Computed values

At the HSE level, CsCuTcBr6 (space group P312) shows a calculated E$_{gap}$ of 1.44 eV.